First-principles data

| compound | space group | method | result |
|---|---|---|---|
| BiSn4Te7 | P-3m1 | r²SCAN+rVV10 | Bi-site Vzz 6.54 ×10²¹ V/m²; asymmetry parameter of the electric field gradient at Bi 0.00; absolute value of eQV_zz/h at the bismuth nucleus 66.8 MHz; highest ν_NQR(Bi) 11.1 MHz |
| Fe4Pt5Cu | P4/mmm | r2SCAN meta-GGA | Cu-site Vzz -0.50 ×10²¹ V/m²; asymmetry parameter of the electric field gradient at Cu 0.00; absolute value of eQV_zz/h at the copper nucleus 2.64 MHz; highest ν_NQR(Cu) 1.32 MHz |
| Y4SnAsS2 | Imma | r2SCAN meta-GGA | Sn-site Vzz 2.70 ×10²¹ V/m²; asymmetry parameter of the electric field gradient at Sn 0.11; As-site Vzz -2.16 ×10²¹ V/m²; asymmetry parameter of the electric field gradient at As 0.59; absolute value of eQV_zz/h at the arsenic nucleus 16.2 MHz; highest ν_NQR(As) 8.57 MHz |
| C10H6Br2O | P212121 | r²SCAN+rVV10 | O-site Vzz 15.2 ×10²¹ V/m²; asymmetry parameter of the electric field gradient at O 0.74; absolute value of eQV_zz/h at the oxygen nucleus 9.39 MHz; highest ν_NQR(O) 2.59 MHz |
| Ti8Nb6Al | R-3 | r2SCAN meta-GGA | Nb-site Vzz 10.4 ×10²¹ V/m²; asymmetry parameter of the electric field gradient at Nb 0.45; absolute value of eQV_zz/h at the niobium nucleus 80.7 MHz; highest ν_NQR(Nb) 13.2 MHz; Al-site Vzz -0.78 ×10²¹ V/m²; asymmetry parameter of the electric field gradient at Al 0.00 |
| VIrSi | P-6m2 | r2SCAN meta-GGA | V-site Vzz -3.12 ×10²¹ V/m²; asymmetry parameter of the electric field gradient at V 0.00; absolute value of eQV_zz/h at the vanadium nucleus 3.92 MHz; highest ν_NQR(V) 0.839 MHz; Si-site Vzz 6.19 ×10²¹ V/m²; asymmetry parameter of the electric field gradient at Si 0.00 |
| Sr2GaSi | Amm2 | r2SCAN meta-GGA | Ga-site Vzz -2.49 ×10²¹ V/m²; asymmetry parameter of the electric field gradient at Ga 0.53; absolute value of eQV_zz/h at the gallium nucleus 10.3 MHz; highest ν_NQR(Ga) 5.38 MHz; Si-site Vzz 1.57 ×10²¹ V/m²; asymmetry parameter of the electric field gradient at Si 0.99 |
| Y2SeBr2 | R-3m | r²SCAN+rVV10 | Y-site Vzz 0.05 ×10²¹ V/m²; asymmetry parameter of the electric field gradient at Y 0.00; Se-site Vzz 0.58 ×10²¹ V/m²; asymmetry parameter of the electric field gradient at Se 0.00; Br-site Vzz -0.72 ×10²¹ V/m²; asymmetry parameter of the electric field gradient at Br 0.00 |
| Ti2ZnN | R-3m | r2SCAN meta-GGA | Ti-site Vzz 2.17 ×10²¹ V/m²; asymmetry parameter of the electric field gradient at Ti 0.00; absolute value of eQV_zz/h at the titanium nucleus 13.0 MHz; highest ν_NQR(Ti) 2.78 MHz; Zn-site Vzz -9.37 ×10²¹ V/m²; asymmetry parameter of the electric field gradient at Zn 0.00 |
| Sc2Ni2Zn3 | C2/m | r2SCAN meta-GGA | Sc-site Vzz 1.34 ×10²¹ V/m²; asymmetry parameter of the electric field gradient at Sc 0.04; absolute value of eQV_zz/h at the scandium nucleus 7.11 MHz; highest ν_NQR(Sc) 1.52 MHz; Ni-site Vzz 2.13 ×10²¹ V/m²; asymmetry parameter of the electric field gradient at Ni 0.96 |
| AgCoIrF6 | P-31c | r²SCAN+U | Ag-site Vzz -2.25 ×10²¹ V/m²; asymmetry parameter of the electric field gradient at Ag 0.00; Co-site Vzz 9.81 ×10²¹ V/m²; asymmetry parameter of the electric field gradient at Co 0.00; absolute value of eQV_zz/h at the cobalt nucleus 99.6 MHz; highest ν_NQR(Co) 21.3 MHz |
| Ca2SiS4 | Fddd | r2SCAN meta-GGA | S-site Vzz 10.5 ×10²¹ V/m²; asymmetry parameter of the electric field gradient at S 0.32; absolute value of eQV_zz/h at the sulfur nucleus 17.6 MHz; highest ν_NQR(S) 8.96 MHz |
| KTlZnCl4 | P21/m | r²SCAN+rVV10 | Zn-site Vzz -1.19 ×10²¹ V/m²; asymmetry parameter of the electric field gradient at Zn 0.04; absolute value of eQV_zz/h at the zinc nucleus 3.51 MHz; highest ν_NQR(Zn) 1.05 MHz |
| C15H17ClO | P21 | r²SCAN+rVV10 | O-site Vzz -17.4 ×10²¹ V/m²; asymmetry parameter of the electric field gradient at O 0.18; absolute value of eQV_zz/h at the oxygen nucleus 10.8 MHz; highest ν_NQR(O) 3.21 MHz; Cl-site Vzz 34.2 ×10²¹ V/m²; asymmetry parameter of the electric field gradient at Cl 0.12 |
| NiFe3Sb2(PO4)6 | R3 | r²SCAN+U | Ni-site Vzz 0.73 ×10²¹ V/m²; asymmetry parameter of the electric field gradient at Ni 0.00; absolute value of eQV_zz/h at the nickel nucleus 2.86 MHz; highest ν_NQR(Ni) 1.43 MHz |
| KHf4CN4 | R-3m | r2SCAN meta-GGA | K-site Vzz -6.39 ×10²¹ V/m²; asymmetry parameter of the electric field gradient at K 0.00; absolute value of eQV_zz/h at the potassium nucleus 9.32 MHz; highest ν_NQR(K) 4.66 MHz; C-site Vzz 0.17 ×10²¹ V/m²; asymmetry parameter of the electric field gradient at C 0.00 |